[HSE06] InGaZnO4 (IGZO) [P2/m], gallium-site vacancy, cation-ordered structure, total magnetic moment 1 μB for q = -2 and 0 μB for q = -3 (remark: one charge is never the lowest (negative U); the same atoms are lower as another defect; such energies were too low in their lab check): vertical photoluminescence energy for electron capture at charge -2 = 0.11 eV, vertical absorption energy for exciting an electron from the defect at charge -3 to the conduction band = 2.18 eV, vertical emission energy for recombination of a valence band hole with the defect in charge state -3 = 0.84 eV, vertical absorption energy for exciting a valence band electron to the defect at charge -2 = 2.91 eV
[transition-state theory on rev-vdW-DF2//r²SCAN+rVV10] amorphous SiO2 with 4.1 OH per nm², carrying the product of O-H* + Mo(PhEt)2 → O-Mo(PhEt)(PhEt·H)*, reaction Mo(PhEt)(PhEt·H)* + H2 → MoH(PhEt)* + PhEt·H2, cell footprint 1.45 nm², gas pressure set to 10 Pa (remark: not checked against measurements; a lower path may exist; one patch of a glass that a learned potential made; the precursor's own reaction is doubtful; the slab has a lower form; with estimated vibrations): log10 of the net turnover frequency in s⁻¹ at 150 °C, neglecting competing reactions = -12.6, log10 of the net turnover frequency in s⁻¹ at 250 °C, neglecting competing reactions = -8.7, log10 of the net turnover frequency in s⁻¹ at 350 °C, neglecting competing reactions = -6.1, log10 of the net turnover frequency in s⁻¹ at 450 °C, neglecting competing reactions = -4.2